Calculated properties

HISS run on Te2As2S (P-1) finished: theoretical smallest direct gap = 0.640 eV
LDA run on Sc5Ga3N8 (P2/m), In substituting for Ga (site 2 of 2), 1 in 6 finished: theoretical largest gap near EF = 1.031 eV, theoretical highest occupied to lowest unoccupied eigenvalue gap = 1.031 eV
HSE06 run on WMo5N3 (P3m1), neutral Mo vacancy (site 1 of 5), 36-atom cell, from the pure elements (remark: doubtful: it includes the strain energy of another functional's geometry) finished: formation energy = 2.42 eV
PBEsol run on CaSn4Se6, (100) film, about 9 Å thick (on the ordered crystal's own axes), with Te for the outermost Se finished: work function Φ = 4.90 eV
r2SCAN run on Sr2Mn3As2O2 (C2/m) finished: unit cell dimension a = 5.831 angstrom, cell parameter along the b axis = 5.831 angstrom, c-axis length = 9.973 angstrom
SCAN+rVV10 run on Mg6IrPd2 (P-3m1) finished: formation energy = -0.47 eV/atom
HSE06+D3 run on Bi3SbSeTe5 (Pm) finished: median energy of optical transitions = 2.548 eV, ΔE_mix vs. P2/m Sb4SeTe5 and P2/m Bi4SeTe5 = 2.916 meV per atom
r2SCAN run on Ba2CaBiO6 (R-3) finished: unit cell dimension a = 6.151 angstrom, c-axis length = 14.79 angstrom, D_calc = 6.371 g/cm^3, mean nearest-neighbor separation = 2.241 angstrom, minimum nearest-neighbour distance = 2.090 angstrom
HSE12 run on SnGe2 (Cm), antimony-on-tin substitution (Sb_Sn) (next to 1 Ge and 3 Sn), 1 in 12 finished: density of states N(E) averaged over approximately EF ± 0.4 eV = 0.165 states/eV per atom
PBEsol run on MgCd2Zn2O5 (Cm), neutral cadmium on the zinc site (Cd_Zn), 30-atom cell, from the pure elements finished: formation energy = 1.05 eV
HSE06 run on corundum-type Ti2O3 (R-3c), Cu substituting for Ti, 1 in 16 finished: density of states N(E) averaged over approximately EF ± 0.4 eV = 0.146 states/eV per atom
PBEsol run on (100)-oriented ZrPS surface (P4/nmm), 7.1 Å film finished: work function Φ = 4.50 eV